Calculated properties

| Formula | Space group | Functional | Calculated band gap [eV] |
|---|---|---|---|
| CoV2O10P2 | P2_1/c | HSE06 | 3.37 |
| AlCu4 | P2_1/m | r²SCAN | 0.00 |
| ScBa3Te5 | P6_3/mcm | HSE06 | 0.00 |
| CuHfP2 | P4/nmm | r²SCAN | 0.00 |
| RuBa3LiO6 | R-3c | HSE06 | 2.91 |
| Hg3Te2S | Cmc2_1 | HSE06 | 0.13 |
| AlSr2H7 | C2/c | HSE06 | 4.10 |
| BiPbFrCl6 | P312 | HSE06 | 4.46 |
| WNa6O6 | R-3 | HSE06 | 4.49 |
| WSrBa2O6 | Fm-3m | HSE06 | 4.24 |
| Sn3F8 | P2_1/c | GW (G₀W₀@r²SCAN) | 6.19 |
| ZrUNa2N4 | P2/m | HSE06 | 2.25 |
| Yb3PbO | Pm-3m | r²SCAN | 0.00 |
| Bi2Ga2Ca | R-3m | r²SCAN+rVV10 | 0.00 |
| sarcopside Fe3P2O8 | - | HSE06 | 3.93 |
| CsSbF6 | R-3 | r²SCAN | 6.39 |